DFT results

Formula & Space group & Method & Result & expt. \\
\hline
orthorhombic BeAl$_{3}$As$_{3}$Te & Pmn2$_{1}$ & HSEsol & calculated direct gap E$_{g}$^dir 2.26 eV; bandgap calculated with spin–orbit coupling (SOC) 2.07 eV; mass per unit volume 4.11 g/cm^3; energy above the lowest-energy combination of other phases 45 meV per atom & - \\
triclinic La$_{3}$Ga$_{2}$AlCr$_{2}$O$_{12}$ & P1 & hybrid DFT (HSE06) & calculated direct gap E$_{g}$^dir 4.50 eV; bandgap calculated with spin–orbit coupling (SOC) 4.30 eV & - \\
PbAl2S4 & Cccm & hybrid DFT (HSE06) & calculated direct gap E$_{g}$^dir 3.48 eV; bandgap calculated with spin–orbit coupling (SOC) 2.88 eV; mass per unit volume 3.96 g/cm^3; energy above the lowest-energy combination of other phases 10 meV per atom & PbAl2S4 (tetragonal): density 4.08 g/cm³ (X-ray density) \\
tetragonal Cu$_{2}$CdO$_{4}$ & I4$_{1}$/a & hybrid DFT (HSE06) & calculated direct gap E$_{g}$^dir 1.76 eV & - \\